DFT results

Crystal & Space group & Method & Heat of formation [eV per atom] & lab value \\
\hline
AsGePZn & Cc & r2SCAN+rVV10 & -0.24 & - \\
Ba₂FInO₃ & P4/nmm & HSE06 & -2.61 & - \\
GaRhSc₂ & P4/mmm & r2SCAN & -0.85 & - \\
HgNiY & Cmcm & r2SCAN & -0.47 & - \\
Al₅Sb₃Te₃ & P222₁ & r2SCAN+rVV10 & -0.36 & - \\
Zr3Ti2Ge3 & P63/mcm & r2SCAN & -0.87 & - \\
MoO₃₂Pd₂₃Sr₈ & I4̄m2 & HSE06 & -1.21 & - \\
Fe₄Ni₁₅Sn & P4/mmm & r2SCAN & -0.12 & - \\
La4Sn3 & I-43d & r2SCAN+rVV10 & -0.94 & - \\
antiperovskite CLa₃Sn & - & r2SCAN & -0.62 & - \\
plumbous bromide (PbBr₂) & P3̄m1 & r2SCAN+rVV10 & -1.02 & PbBr2 (Pnma): formation enthalpy -66.5 kcal/mol, or -0.9612 eV/atom (298.15 K, 3rd law analysis, electromotive force) \\
Ag₂MgSnTe₄ & I4̄ & r2SCAN & -0.39 & - \\
F₈Sn₂Zr & P1̄ & r2SCAN+rVV10 & -3.15 & - \\
Co₁₃Ir₂ & P1̄ & r2SCAN & 0.02 & - \\
B₂Be₂Mo₃ & Immm & r2SCAN & -0.42 & - \\
O₇Ta₂Th & Imma & r2SCAN & -3.33 & - \\